r2SCAN+rVV10 gives Sn4Sb3Se (Cmmm, no. 65) a spectral extent of optical hyperbolicity of 0.00 eV and a mean imaginary dielectric constant ε₂ due to interband transitions at wavelengths of 800 to 2500 nm of 58. r²SCAN gives Ba2Cu2Zn3 (C2/m) a spectral extent of optical hyperbolicity of 0.00 eV and a mean imaginary dielectric constant ε₂ due to interband transitions at wavelengths of 800 to 2500 nm of 41.